Calculated properties

With r2SCAN+rVV10, we obtain for the reaction PhCOOH → C7H5O2* + H* (by O-H scission; PhCOOH = benzoic acid) on pristine Ru(0001) (simulation cell cross-section 1.01 nm²) a Bader charge of the reacting H atom at the transition state of 0.22 e.

With PBEsol (partly with r2SCAN force constants) + T-matrix and Boltzmann transport, we obtain for Sb on Si's site in 4H-SiC [P63mc] (4H polytype, hexagonal (h) Si site, charge +1, no free-carrier scattering, 1e20 defects/cm³, averaged over directions) (remark: the same calculation in r2SCAN missed its lab check on dopants that give free carriers; the defect's scattering is probably a little low; from a small supercell, whose images affect the defect strongly) a reduction of the lattice thermal conductivity at 300 K of 63 % and an added thermal resistivity at 300 K of 4.0 m K/kW.

With rev-vdW-DF2, we obtain for the formation of Ti(CH$_{3}$CH(CH$_{2}$)CH$_{3}$)Br$_{3}$* and Al(CH$_{3}$CH(CH$_{2}$)CH$_{3}$)2Br* from TiBr$_{3}$* and Al(CH$_{3}$CH(CH$_{2}$)CH$_{3}$)3Br* on the Al-terminated (110) facet of Al$_{3}$Ti (remark: this method missed its lab check; the program warned about an electronic state) an activation barrier from the separately adsorbed reactants of 0.61 eV.

With rev-vdW-DF2, we obtain for Al(Me-amd)(CH3)2 adsorbed on Al-terminated RuAl(100) (Me-amd: N,N'-dimethylacetamidinate) (remark: this method missed its lab check) an adsorption energy (negative if bound) of -1.87 eV and a formation energy (against Al(s), CH4(g), NH3(g) and H2(g)) of 2.72 eV.

Calculations on the etch step (*O)2SiF2 + FNO(g) → (*O)SiF3 + *ONO (FNO breaking the Si-O back bond) on non-crystalline SiO$_{2}$ bearing 4.1 fluorine atoms per nm² (at the Si atom initially bonded to two F (1.56, 1.58 Å) and two O (1.60, 1.61 Å), 1.61 Å bond cleaved, 1.45 nm² surface cell) with transition-state theory on r2SCAN+rVV10 (remark: this method missed its lab check on barriers; a lower path may exist; one patch of a glass that a learned potential made; one site of one small amorphous model; the surface is metastable, as it has a lower form) yield a log10 of the rate of crossing the barrier in s⁻¹ (from the gas at 1 Torr, per free site, 25 °C) of 0.0, a log10 of the rate of crossing the barrier in s⁻¹ (from the gas at 1 Torr, per free site, 250 °C) of 0.4, a log10 of the rate of crossing the barrier in s⁻¹ (from the gas at 1 Torr, per free site, 600 °C) of 0.9, a log10 of the rate constant of crossing the barrier in s⁻¹ (from the adsorbed state, 25 °C) of 4.8, a log10 of the rate constant of crossing the barrier in s⁻¹ (from the adsorbed state, 250 °C) of 7.4 and a log10 of the rate constant of crossing the barrier in s⁻¹ (from the adsorbed state, 600 °C) of 8.8.

Calculations on wurtzite Al0.75Sc0.25N with As on 8.33% of the anion sites (stress-free, one quasi-random Al36Sc12N44As4 cell) with LDA yield a longitudinal sound speed along c at open circuit of 8.70 km/s.

With ωB97M-V//ωB97X-D3(BJ), we obtain for the gas-phase dissociation WPhF5⁺ (rearranged) → WF5⁺ + Ph (remark: not checked against measurements) a dissociation energy at 0 K of 2.52 eV.

Calculations on an O vacancy near the interface of amorphous SiO2 on amorphous InGaZnO4 (model 2) (2.3 Å into the amorphous InGaZnO4 from interface 1) with HISS (remark: one site in one model; one charge is only metastable; the defect moves or rebonds away from this site; an unsure charge correction; a lower structure may be missing; the same calculation in HSE06 missed its lab check) yield a transition level above valence band of amorphous InGaZnO4 (+2/+1) of 5.55 eV.

With B3LYP-D4/C-PCM with no outer waters, we obtain for aqueous [Ce(C4H4O6)(H2O)6]²⁺ (square antiprismatic, singlet, ligand bound by 1 alcohol O and 1 carboxyl O, protonated at alcohol O and carboxyl O; ligand, in any protonation state: L-tartrate) a bond length from Ce to the ligand's alcohol O of 2.089 Å, a bond length from Ce to the ligand's carboxyl O of 2.334 Å, a shortest bond length from Ce to water of 2.450 Å and a longest bond length from Ce to water of 2.540 Å.

With GGA-PBEsol, we obtain for wurtzite AlN:O with 6.25% anion-site substitution and 2.08% of cation sites vacant for charge compensation ((0001) film, ε$_{biaxial}$ = -3%, Al$_{47}$N$_{45}$O$_{3}$ per cell) (remark: not checked against measurements) a longitudinal sound speed along c at open circuit of 11.33 km/s.

Calculations on Ti on In's site with added H near the interface of amorphous Al2O3 on amorphous In3GaZn2O8 (2.3 Å into the amorphous In3GaZn2O8 from interface 1) with r²SCAN (remark: one site in one model; this method missed its lab check) yield a O-H bond length (charge state +2) of 0.973 Å, a harmonic O-H stretch wavenumber (charge state +2) of 3630 cm-1, an anharmonic O-H stretch wavenumber (charge state +2) of 3439 cm-1, a harmonic O-D stretch wavenumber (charge state +2) of 2642 cm-1 and an anharmonic O-D stretch wavenumber (charge state +2) of 2541 cm-1.

Calculations on the reaction BuSH → SBu* + H* (by S-H scission, opening one of the surface's Si-N bonds; BuSH = butanethiol) on amorphous Si$_{2}$N$_{2}$O surface terminated with 1.7 NH$_{2}$, 3.4 OH and 3.4 NH groups per nm² (simulation cell cross-section 1.18 nm²) with ωB97M-V//r2SCAN+rVV10 (remark: not checked against measurements; its edge-sharing tetrahedra may be unusually reactive; one patch of a glass that a learned potential made; the slab has a lower form) yield a reaction energy (from the separated reactants to the adsorbed products) of -0.85 eV.

Calculations on the gas-phase reaction ZnCl(SMe) → ZnCl + SMe with PBE0-D3(BJ) (remark: not checked against measurements) yield a bond dissociation enthalpy at 298 K of 309.2 kJ/mol and a reaction entropy at 298 K and 1 bar of 145 J/(mol K).

Calculations on (Zn, Ta) co-doped layered hexagonal AlN with 4.17% Zn and 2.08% Ta on the cation sites, layers held flat (σ = 0, single SQS configuration, Al$_{45}$Zn$_{2}$TaN$_{48}$) with r2SCAN+rVV10 yield an effective coordination number of Al of 4.6, a mean bond length of Al of 1.945 Å, an effective coordination number of Zn of 4.7, a mean bond length of Zn of 2.062 Å, an effective coordination number of Ta of 4.7 and a mean bond length of Ta of 1.989 Å.

With r²SCAN, we obtain for an O atom (bonded to 2 In and 2 Zn; 2.65 Å from the defect) at interstitial H (charge -1; as H on metal; nearest metals Zn at 1.6 Å, Zn at 1.8 Å, In at 2.6 Å, In at 2.8 Å and Zn at 3.2 Å) in amorphous ternary oxide containing indium and zinc in a mole ratio of 1 to 1 (remark: such values missed their lab check; a learned potential made the glass; usually not the lowest form at this charge; includes a lasting rearrangement of the glass) a quadrupole coupling C_Q of ¹⁷O of 0.91 MHz and a field-gradient asymmetry η of 0.81.

Calculations on gaseous CuCp(NCMe) (name: (acetonitrile)(cyclopentadienyl)copper) with ωB97M-V//ωB97X-D3(BJ) yield a N 2p share of the extra electron's orbital in the rearranged anion of 36 %, a C 2p share of the extra electron's orbital in the rearranged anion of 30 %, a C 2s share of the extra electron's orbital in the rearranged anion of 12 %, a H 1s share of the extra electron's orbital in the rearranged anion of 5 %, a share of the extra electron's orbital in the rearranged anion that lies outside the free atoms' occupied shells of 11 % and a root-mean-square radius of the extra electron's orbital in the rearranged anion of 2.1 Å.

Calculations on polar orthorhombic (Pca21) ZrO2 with Al on 6.25% of the cation sites, Ge on 3.12% of the cation sites and compensating vacancies on 1.56% of the O sites (stress-free, one quasi-random Zr29Al2GeO63 cell, single domain, axis 1 the long one and 3 along the polarization as counted from fluorite) with r2SCAN+rVV10 (remark: not checked against measurements; the polar phase is strongly distorted) yield a piezoelectric constant d33 of -1.8 pm/V, a piezoelectric constant d31 of -2.0 pm/V, a piezoelectric constant d32 of -4.9 pm/V, a piezoelectric constant d15 of -3.9 pm/V, a piezoelectric constant d24 of 15.4 pm/V and a piezoelectric constant d33,f of a clamped film (along c) of -4.05 pm/V.

Calculations on Cu at an interstitial site (Cu$_\text{i}$) in c-In$_{2}$O$_{3}$ (q = +1) with PBEsol (partly with r2SCAN force constants) + T-matrix (remark: not checked against measurements; the defect's scattering is probably a little low; a weak resonance can come from the cell's size; rough, as an atom is too loosely held to be harmonic) yield a resonant phonon-scattering frequency of 1.1 THz.

Calculations on the bimolecular gas-phase exchange MoO2Br2 + AlCl3 → MoO2BrCl + AlBrCl2 with PW6B95-D3(BJ)//ωB97X-D3(BJ) (remark: not checked against measurements) yield a reaction enthalpy at 298 K of 6.8 kJ/mol.

With r²SCAN, we obtain for an O atom (bonded to 3 In and 1 Zn; 2.86 Å from the defect) at an O vacancy holding one H (charge +1; as H on metal; the missing O was bonded to 1 In, 1 Ga and 2 Zn; nearest metals Ga at 1.9 Å, In at 2.3 Å, Zn at 2.6 Å, Zn at 3.1 Å and In at 3.6 Å) in amorphous InGaZnO4 (remark: such values missed their lab check; a learned potential made the glass; includes a lasting rearrangement of the glass; the sign means little, as η is near 1) a quadrupole coupling C_Q of ¹⁷O of 1.55 MHz and a field-gradient asymmetry η of 0.95.

Calculations on Rh diffusing by the vacancy mechanism in orthorhombic TiSi$_{2}$ [Fddd, No. 70] (Ti sublattice, paired with V_Ti, lattice parameters a < b < c, rich limits at the elemental references or the onset of spontaneous vacancy formation, other compounds not considered) with r²SCAN (remark: this method missed its lab check; an upper bound; diffusion in real samples may be far faster) yield an activation energy of diffusion with equilibrium vacancies (Ti-rich) of 7.72 eV and an activation energy of diffusion with equilibrium vacancies (Si-rich) of 6.13 eV.

Calculations on the bond-breaking attack of water aided by F⁻ on the Si–Si bond of the Si model cluster Si(SiH$_{3}$)(OH)$_{2}$-SiH$_{3}$ in aqueous solution (associative attack at 1 molar etchant, with 3 more water molecules included explicitly) with LC-ωPBE-D3(BJ)/SMD//B3LYP-D4 (remark: this method missed its lab check) yield a Gibbs energy barrier at 25 °C (largest rise from the reactants or any minimum reached first) of 82.7 kJ/mol and a log10 of the Eyring rate per bond in s⁻¹ (25 °C, 1 mol/L of etchant) of -1.7.

With optB88-vdW//rev-vdW-DF2, we obtain for the reaction HCHO* → HCO* + H* on Al/Ni-terminated NiAl(110) (remark: not checked against measurements) a reaction energy (each species adsorbed separately) of 0.34 eV.

With transition-state theory on rev-vdW-DF2//r2SCAN+rVV10, we obtain for bis(ethylcyclopentadienyl)ruthenium adsorbed on a full inhibitor layer of butanal (bound by butanal → C4H7O* + ½ H2; 6.1 per nm²) on bare Co(0001) (1.47 nm² cell, gas at 10 Pa) (remark: not checked against measurements; with estimated vibrations) a log10 of the equilibrium fractional coverage by the intact molecule, ignoring reactions (250 °C) of -10.8.